formula	space group	case	theory	remark	result
reaction Ru(Me-amd)2(CO)2* → Ru(Me-amd)(CO)2* + Me-amd* on Ru(0001) precovered with 1.9 Me-amd per nm²	-	1.59 nm² cell, Me-amd: N,N'-dimethylacetamidinate	harmonic transition-state theory on rev-vdW-DF2	this method missed its lab check on clean surfaces' barriers; may be too fast, as any rise to the separated fragments isn't counted	200 °C forward rate constant, log10(k/s⁻¹) 10.0; 300 °C forward rate constant, log10(k/s⁻¹) 10.8; 400 °C forward rate constant, log10(k/s⁻¹) 11.3; log10 γ (reaction probability per gas-phase collision with the surface, no blocking by the layer, 300 °C) 0.0
amorphous indium zinc oxide with an atomic In:Zn ratio of 1:1	-	O atom (bonded to 2 In and 2 Zn; 2.91 Å from the defect) at an O vacancy (charge 0; the missing O was bonded to 2 In and 2 Zn; nearest metals Zn at 1.7 Å, In at 1.8 Å, In at 2.1 Å, Zn at 2.3 Å and Zn at 3.0 Å)	r²SCAN	such values missed their lab check; a learned potential made the glass	oxygen-17 quadrupolar coupling C_Q 3.47 MHz; EFG tensor asymmetry 0.84
pristine Ta(110)	-	ordered monolayer of the phosphonic acid C12H24F3O3P (R-PO(OH)2 → RPO3H* + ½ H2, R = 12,12,12-trifluorododecyl), molecules packed at 3.26 per nm², 1 to a cell	optB88-vdW on rev-vdW-DF2 geometries	not checked against measurements; noisy by about 0.05 eV	work function of the bare surface 4.98 eV
fluorinated monoclinic HfO2(-111), with 18.3 F per nm², after adding 3.1 HF per nm²	-	one impact of a neutral 25 eV Ar atom, normal incidence at 0 K, aimed 0.1 Å off the highest Hf, the path missing an F 1.7 Å above the top by 0.82 Å and a top-level Hf by 0.10 Å, when the force on the projectile is largest	r²SCAN	not checked against measurements; one trajectory, not a mean	potential energy referenced to the undisturbed surface and a distant projectile 6.99 eV
Si2 W1	I4/mmm	K diffusion via vacancies, Si-site substitutional–vacancy pair, vacancy also on the Si site	r²SCAN	this method missed its lab check; may not be converged with the cell's size	activation energy of diffusion at a fixed vacancy concentration 0.40 eV
periclase (MgO)	-	(N_O + H_i) complex, charge +1, spin 1/2, about Cs symmetry, nucleus: N with 1 H at 1.02 Å and 6 Mg at 2.17 to 2.30 Å, part of the defect and with the most spin	HSE06	-	principal component of A(¹⁴N) with the smallest absolute value -16.9 MHz; intermediate-magnitude principal value of the ¹⁴N hyperfine tensor -17.5 MHz; largest-magnitude principal value of the ¹⁴N hyperfine tensor 89.9 MHz; core contribution to A_iso(¹⁴N) -35.0 MHz
pristine Pt(111)	-	F atom (bonded to Pt of the surface) of the adsorbed product of the step MoF6 → MoF5* + F*, areal coverage of 0.94 per square nanometer	r²SCAN+rVV10	the program warned about the relaxation's electronic state; the product may have lower forms	fluorine–platinum bond distance to the surface 1.95 Å; height relative to the topmost heavy atom of the surface before adsorption 2.0 Å
amorphous gallium zinc oxide with an atomic Ga:Zn ratio of 1:2	-	O atom (bonded to 1 Ga and 3 Zn; to 1 Ga and 2 Zn without the defect; 3.61 Å from the defect) at an O vacancy (charge +2; the missing O was bonded to 3 Zn; nearest metals Zn at 1.8 Å, Zn at 1.9 Å, Ga at 3.0 Å, Ga at 3.1 Å and Ga at 3.2 Å)	LAK on r²SCAN geometries	such values missed their lab check; a learned potential made the glass; includes a lasting rearrangement of the glass	oxygen-17 quadrupolar coupling C_Q 3.43 MHz
amorphous In-Ga-Zn-O (In:Ga:Zn = 1:2:1)	-	O atom (bonded to 2 In and 1 Ga; 2.40 Å from the defect) at an O vacancy with one H 3.9 Å away (charge -1; as H on metal; the missing O was bonded to 1 In, 2 Ga and 1 Zn; the metals nearest to the vacant site are Ga at 1.8 Å, In at 2.0 Å, In at 2.2 Å, Zn at 2.5 Å and In at 3.2 Å)	HSE06 on r²SCAN geometries	such values missed their lab check; a learned potential made the glass; the structure isn't a minimum in HSE06; metals trap two of the electrons, and in HSE06 such forms are almost never as stable as charge +1	oxygen-17 quadrupolar coupling C_Q 3.94 MHz
SiCl2* dissociation into SiCl* and Cl* on Si-terminated CoSi2(111) with 10.8 preadsorbed O atoms per nm²	-	1.12 nm² surface supercell	harmonic transition-state theory on RPBE//rev-vdW-DF2	the surface itself rearranges; the layer rearranges into a lower form than its reference; an adsorbed state may be short-lived; the layer has a lower arrangement that the search missed; may include a further rebuilding of the surface; only an estimate, as no saddle converged; may be too fast, as any rise to the separated fragments isn't counted	log10 of the backward rate constant in site⁻¹ s⁻¹ at 300 °C and unit coverages 1.2
formation of Ti(CH2)Cl3 and HCl from Ti(CH3)Cl3 and a free Cl atom via gas-phase abstraction	-	-	CCSD(T)//ωB97X-D3(BJ)	the same calculation in ωB97M-V missed its lab check on transition metals' reaction enthalpies	ΔHr(T = 298 K) -12.4 kJ mol⁻¹
subsurface interstitial F under the Al/Ir-terminated IrAl(110) surface	-	the most weakly bound atom of an adsorbed layer of 5.9 F atoms/nm² (3 per cell), with the others left on the surface, most stable site 2.15 to 4.3 Å deep	rev-vdW-DF2	a whole plane shifted sideways, so it may depend on the slab's size; metastable, as a structure with a displaced host atom lies over 1 eV lower	height h of F above the top atoms of the bare surface -2.86 Å; nearest F–Al separation 1.79 Å; distance from F to its nearest F neighbor in the adlayer 4.83 Å; Bader charge on F -0.95 e
NiF2 in its bulk form	P42/mnm	etch reaction NiF2(s) + 2 NH3(g) → NiF2(NH3)2(g)	r²SCAN+rVV10	a structure isn't fully relaxed; another spin state is close in energy	total reaction energy per atom removed 1.04 eV
regular O atom near the interface of amorphous SiO2 on rutile SnO2(101)	-	3.7 Å into the amorphous SiO2 from interface 1, total charge +1, reaction: O-H → H on another O, sought towards the channel's middle	HISS	one path at one site in one model; the reactants have a lower arrangement; not checked against measurements	energy change of the reaction (products minus reactants) -0.62 eV
surface reaction SiFI3(a) → SiI3(a) + F(a) on the Si termination of HfSi(210) (unit cell axes b < c < a)	-	-	RPBE//rev-vdW-DF2	an adsorbate has partly split; it probably has a faster way to split	Ea from the adsorbed reactant 1.33 eV
As substituting for Si at the metastable form of the coincidence interface of Si-terminated NiSi2(111) with O-terminated α-quartz SiO2(0001)	-	one solute per 0.88 nm² of interface, lattice-matched at 7:4 surface cells with a 19.1° twist, mismatch strain of 2.4% and 2.4% taken up by SiO2	r²SCAN	not checked against measurements; an idealized interface, with no sites tried inside the SiO2; the partner has distorted; the clean interface may be only metastable	energy of the solute at its most stable segregation site minus that on a substitutional site in bulk NiSi2 -1.33 eV
B2 Nb1	P6/mmm	F at a vacancy trap on the B sublattice, F adjacent to 1 B, including the cost of creating the vacancy, HF as F source with H2 as by-product, elemental reservoir for the removed B	RPBE on rescaled r²SCAN geometries	not checked against measurements; the real crystal is probably full of vacancies, unlike this ideal one	solution energy without ZPE correction 4.50 eV; solution energy E_sol with r²SCAN ZPE 4.46 eV
layered hexagonal (held flat) AlN with Zn on 16.7% of the cation sites and Zr on 16.7% of the cation sites	-	clamped to the wurtzite phase's (0001) plane at -3% biaxial strain, one quasi-random Al32Zn8Zr8N48 cell	r²SCAN+rVV10	-	volume per cation 21.19 Å3; ratio of lattice constants c/a 1.605; mean biaxial stress (tension positive) -32.4 GPa
reaction Rh(MeCp)(chd)* → Rh(MeCp)* + chd* on Rh(211) precovered with 7.9 O per nm²	-	1.78 nm² cell, chd: 1,3-cyclohexadiene	harmonic transition-state theory on optB88-vdW//rev-vdW-DF2	the same calculation in rev-vdW-DF2 missed its lab check on clean surfaces' barriers; the layer rearranges into a higher form than its reference, and a lower one may exist; an adsorbate's ring lies on the surface, and has nearly left its metal; the barrier may be too high, as the path starts above the reactants' lowest state; the surface itself rearranges; may be too fast, as any rise to the separated fragments isn't counted	200 °C forward rate constant, log10(k/s⁻¹) 4.2; 300 °C forward rate constant, log10(k/s⁻¹) 5.6; 400 °C forward rate constant, log10(k/s⁻¹) 6.6
bare (10-10) facet of hexagonal wurtzite ZnO	-	surface Zn atom (bonded to H and 3 O; 0.9 Å below the adsorbate-free surface's top heavy atom) beside the adsorbed product of the step SiH3* → SiH2* + H* (earlier: SiH3(NiPr2) dissociates at its bond to NiPr2), areal coverage of 0.75 per square nanometer	HSE06 ΔSCF on r²SCAN+rVV10 geometries	its lab check passed, but had no case like this; its calibration, in a metal, may not carry over; the product may have lower forms	Zn 2p3/2 BE (vs. E_vac of the adsorbate-free surface, one-point calibration to experiment) 1026.72 eV
α-cristobalite SiO2(101) slab bearing 4.9 single silanols (≡Si-OH) per square nanometer of surface	-	band of the O-H stretch of weakly hydrogen-bonded OH bonded to Si (the highest in wavenumber of 3 such; 2 modes per cell) at the reacting site after the step Zr-O-H* + HfCl4 → Zr-O-HfCl3* + HCl (earlier: ZrCl4 binds at O-H and loses Cl as HCl, then H2O replaces the grafted group's Cl with OH, releasing HCl (three times)), 1.6 nm² supercell	r²SCAN+rVV10	such values missed their lab check in r2SCAN+rVV10; the product may have lower forms	min. harmonic freq. in the band 3747 1/cm; harmonic wave number of the uppermost mode in the band 3780 1/cm
monoclinic ZrO2	P21/c	(Cl_O + H_i) complex, charge -1, spin 1/2, on the O site with 3 Zr at a mean 2.09 Å, about C1 symmetry, nucleus: Zr with 7 O at 2.05 to 2.34 Å and 1 Cl at 3.28 Å, 4.02 Å from the atom with the most spin	r²SCAN on HSE06 geometries	hardly checked against measurements for such a metal; the orbital term is left out, and may be large; the isotropic part lacks core polarization; in a test radical the isotropic part was over 25% off the all-electron value	Zr-91 spin-dipolar hyperfine constant A_dip (A∥ = A_iso + 2A_dip) 1.05 MHz
Ge-O bond-breaking step in wet etching of GeO2 (modeled by the Ge(OH)3-OGe(OH)3 cluster) by liquid water	-	associative path, 1 extra explicit water, pure water	ωB97M-V/SMD//B3LYP-D4	this method missed its lab check	ΔEel(separated reactants → reactant complex) -49.4 kJ mol⁻¹; electronic energy ΔE of the first TS (formation of the germanium-oxygen bond) with the isolated reactants as zero -27.8 kJ mol⁻¹; electronic energy of the intermediate (IM, adduct) relative to the separated-reactant asymptote -30.4 kJ mol⁻¹; electronic energy of TS2 (Ge–O bond cleavage and 2 H transfers) relative to separated reactants 21.8 kJ mol⁻¹; ΔE_elec of the product complex vs. separated reactants -35.0 kJ mol⁻¹
insertion CuI(g) + SiCl2(g) → Cu(SiCl2I)(g)	-	-	r²SCAN-D4//ωB97X-D3(BJ)	the same calculation in ωB97M-V missed its lab check on transition metals' reaction enthalpies	ΔHr(T = 298 K) -150.5 kJ mol⁻¹
amorphous SiOCN network in which 11% of the atoms are hydrogen (simulation cell Si40O40N18C10H14)	-	reaction Si-N + H2S → Si-SH + H-N of one molecule with one Si-N bond, attack on Si bonded to 3 O and 1 N at one representative 1.74 Å bond, leaving N bonded to 1 H and 2 Si, its other bonds at 107° and 139° to the attacked one	PBE0-D3(BJ) on r²SCAN+rVV10 geometries	barely checked against measurements; the glass is a bond-switching model; probably about 0.2 eV too low, to judge by coupled cluster on molecules; the attacked bond doesn't fully break	transition-state energy relative to the gas-phase molecule and pristine glass 2.13 eV; E_act with respect to the molecule's most favorable state next to the bond 2.61 eV
amorphous Ga-Zn oxide (Ga:Zn = 2:1)	-	Zn atom (bonded to 4 O; 3.55 Å from the defect) at interstitial H (charge -1; as H on metal; nearest metals Zn at 1.6 Å, Ga at 1.9 Å, Ga at 2.9 Å, Ga at 2.9 Å and Ga at 3.0 Å)	r²SCAN	not checked against measurements; a learned potential made the glass; usually not the lowest form at this charge; without the cell's charged background, about 0.2 eV higher per unit of positive charge; with the core hole its sign may differ	initial-state Zn 1s core-level binding energy shift relative to the Zn average in the defect-free film -0.52 eV; initial-state zinc 1s core-electron binding energy minus that of the same atom without the defect 0.04 eV
Ge-Si bond oxidation in an aqueous medium with H2SO5 as the oxidizing agent (SiGe represented by a GeH(SiH3)(OH)-SiH3 cluster)	-	3 more H2O in the explicit shell, preassociated etchant at 1 mol/L, alternative to the lowest route, oxidation via several elementary steps	ωB97M-V/C-PCM//B3LYP-D4	this method missed its lab check; ωB97M-V's barriers for Ge and SiGe are far above those from measured etch rates	ΔG‡(25 °C, largest rise from reactants or any earlier minimum) 92.1 kJ mol⁻¹
TiSi2	Cmcm	Ta on Si's site, the lowest of the inequivalent sites, rich limits set by the pure elements or spontaneous vacancies, ignoring other compounds	RPBE on r²SCAN geometries	not checked against measurements	solution energy of Ta under Ti-rich conditions, relative to bulk Ta 0.44 eV; solution energy of Ta under Si-rich conditions, relative to bulk Ta 1.13 eV
Al2 Pt1	Fm-3m	Zn diffusion via vacancies, Al sublattice, paired with V_Al, rich limits at the elemental references or the onset of spontaneous vacancy formation, other compounds not considered	r²SCAN	this method missed its lab check; diffusion in real samples may be far faster	Pt-rich activation energy for diffusion via equilibrium vacancies 2.01 eV; Al-rich activation energy for diffusion via equilibrium vacancies 3.46 eV
a single Cu adatom on monolayer 1T-HfSe2	-	-	transition-state theory on PBEsol with r²SCAN+rVV10's prefactor	the same calculation in r2SCAN+rVV10 missed its lab check on barriers	per-path rate constant for hopping in the lowest-barrier direction at 25 °C 7.6 s⁻¹; per-path rate constant for hopping in the lowest-barrier direction at 100 °C 1700 s⁻¹; per-path rate constant for hopping in the lowest-barrier direction at 250 °C 760000 s⁻¹; per-path rate constant for hopping in the lowest-barrier direction at 400 °C 2.3e+07 s⁻¹
antipolar orthorhombic (Pbca) HfO2 with S on 6.25% of the anion sites	-	stress-free, Hf32O60S4 cell	r²SCAN+rVV10	-	effective coordination number (ECN) of Hf 6.6; average bond length of Hf 2.147 Å; effective coordination number (ECN) of O 3.4; average bond length of O 2.139 Å; effective coordination number (ECN) of S 3.9; average bond length of S 2.528 Å
HCl + ZrF3(NH2) reaction yielding NH3 + ZrF3Cl in water	-	1 molar in pure water, molecules treated as undissociated, explicit solvent omitted	ωB97M-V/SMD//B3LYP-D4	checked against only a few measurements	G(products) − G(reactants) at 25 °C -85.5 kJ mol⁻¹; electronic energy of reaction -95.4 kJ mol⁻¹